## a bilayer of α-In2Se3-type In2Te3 (fourfold side down) on α-In2Se3-type In2Te3 (fourfold side up) midway between AcBbA BcCaB and AcBbA CaAbC stacking, sites lettered from the bottom, anions in capitals
rev-vdW-DF2 results
remark: not checked against measurements; a layer's own planes slip at some shifts, so it may keep its form only by symmetry; sensitive to the choice of valence shells
E − E(AcBbA BcCaB): 25.82 meV per unit cell
distance from the top atomic plane of the lower layer to the bottom atomic plane of the upper layer: 3.394 Å